With PET-MAD-S 1.6 (machine-learned potential), we obtain for monoclinic CsSnSb in C2/m, monoclinic a lowest Γ-point phonon frequency excluding acoustic modes (imaginary reported as negative) of 35.80 cm-1.
Calculations on MnIrSn in F-43m with optB88-vdW yield a N(E) within ~0.4 eV of EF of 0.872 states/eV per atom, a DOS spin polarization near EF of -34.81 % and a maximum atom-resolved spin moment of 3.491 Bohr magnetons.
With r2SCAN, we obtain for substitutional Cu on the Mg site in tetragonal Mg2Cd3S4Te in I-4m2, tetragonal (25% Cu doping) a total spin magnetic moment of the cell of 1 Bohr magnetons and a maximum atom-resolved spin moment of 0.368 Bohr magnetons.
Calculations on tetragonal CaLa2Zn(110) surface in P4mm, tetragonal (thickness t = 12.9 Å) with PBEsol yield a surface energy σ of 0.8 J/m^2.
Calculations on a neutral Co vacancy in tetragonal ZrRuCo2B in P4/mmm, tetragonal (cell size N_atoms = 30) with PBEsol yield a N(E) within ~0.4 eV of EF of 0.585 states/eV per atom, a DOS spin polarization near EF of -14.87 %, a total spin magnetic moment of the cell of 3.463 Bohr magnetons and a maximum atom-resolved spin moment of 0.471 Bohr magnetons.
Calculations on tetragonal V4N3(100) surface in I4/mmm, tetragonal (thickness t = 4.0 Å) with PET-OMAD-S (machine-learned potential) yield a surface energy σ of 1.4 J/m^2.
With PBEsol, we obtain for the (11-20) surface of pilsenite (Bi4Te3) (thickness t = 6.7 Å) a mean distance to the closest neighbouring atom of 3.017 Å, a vertical distance between the film's topmost and bottommost nuclei of 4.498 Å and a shortest interatomic distance of 2.974 Å.
Calculations on hexagonal NbRuGe in P-6m2, hexagonal with r2SCAN yield a lattice parameter a of 4.269 Å and a unit cell dimension c of 2.918 Å.
With rMS-RPBEl, we obtain for Ta2Ag in P-1 a theoretical band gap of 0.0 eV.
With SevenNet-l3i5 (machine-learned potential), we obtain for orthorhombic Zr6Zn5In in Immm, orthorhombic (remark: without LO-TO splitting) a top zone-centre optical mode of 189 cm-1.
With HSE06+D3(BJ), we obtain for substitutional Cd on the vanadium site in orthorhombic V2NbMoS8 in Imm2, orthorhombic (1/4 substitution) (remark: doubtful: the cells may be in different spin or electronic states, so their differences needn't come from the stated change) a N(E) within ~0.4 eV of EF of 0.209 states/eV per atom and a DOS spin polarization near EF of 8.67 %.
With r²SCAN+D4, we obtain for rhombohedral Cs2NaGaF6 in R-3m, rhombohedral a theoretical maximum gap around the Fermi energy of 7.348 eV and a theoretical HOMO-LUMO gap of 7.348 eV.